## monoclinic copper oxide (Cu₇O₃) (space group C2/c, No. 15)
r2SCAN meta-GGA results
formation energy: -0.42 eV/atom

## hexagonal yttrium platinum arsenide (Y₂PtAs₂) (space group P6₃/mmc, No. 194)
r2SCAN meta-GGA results
formation energy: -1.52 eV/atom

## monoclinic MnRhO₂(SeO₃) (space group P2₁/c, No. 14)
r2SCAN+U+rVV10 results
formation energy: -1.26 eV/atom

## rhombohedral InCr₂W₂O₃F₉ (space group R32, No. 155)
r2SCANh results
formation energy: -2.40 eV/atom

## monoclinic GeRuTeO₇ (space group P2₁/c, No. 14)
r2SCAN+rVV10 results
formation energy: -1.30 eV/atom

## orthorhombic nickel copper gold selenide (NiCuAuSe) (space group Cmcm, No. 63)
r2SCAN+rVV10 results
formation energy: 0.00 eV/atom

## InTaO (space group P4mm)
r2SCAN meta-GGA results
formation energy: -1.41 eV/atom

## Pt3P4 (space group P-1)
r2SCAN+rVV10 results
formation energy: -0.64 eV/atom

## triclinic AuTaSbS₅ (space group P1̄, No. 2)
r2SCAN+rVV10 results
formation energy: -0.53 eV/atom

## monoclinic calcium lutetium vanadium oxide (CaLuV₂O₆) (space group P2₁, No. 4)
r2SCAN+U results
formation energy: -3.11 eV/atom

## FePtSi2 (space group Pmn21)
r2SCAN meta-GGA results
formation energy: -0.45 eV/atom

## orthorhombic scandium titanium silicide (Sc₂TiSi₃) (space group Cmcm, No. 63)
r2SCAN meta-GGA results
formation energy: -0.81 eV/atom

## monoclinic GeN (space group P2₁/m, No. 11)
r2SCAN meta-GGA results
formation energy: -0.07 eV/atom

## monoclinic barium aluminum selenide (Ba₂Al₂Se₅) (space group P2₁/c, No. 14)
r2SCAN meta-GGA results
formation energy: -1.69 eV/atom

## monoclinic sodium lutetium bromide (Na₃LuBr₆) (space group C2/m, No. 12), NSP calculation
r2SCAN+rVV10 results
formation energy: -1.90 eV/atom

## tetragonal intermetallic CaFe₃ (space group P4mm, No. 99)
r2SCAN meta-GGA results
formation energy: 0.51 eV/atom